Calculated properties

With binary-encounter-Bethe (BEB) theory on Hartree-Fock orbitals with an ωB97M-V threshold, we obtain for gaseous ZrCpF3 (name: (cyclopentadienyl)trifluorozirconium) (remark: not checked against measurements; Hartree-Fock's electronic state may differ from DFT's) a Maxwellian electron-impact ionization rate coefficient at T_e = 2 eV of 2.8e-16 m³/s, a Maxwellian electron-impact ionization rate coefficient at T_e = 3 eV of 2.2e-15 m³/s, a Maxwellian electron-impact ionization rate coefficient at T_e = 5 eV of 1.5e-14 m³/s and a Maxwellian electron-impact ionization rate coefficient at T_e = 10 eV of 8.7e-14 m³/s.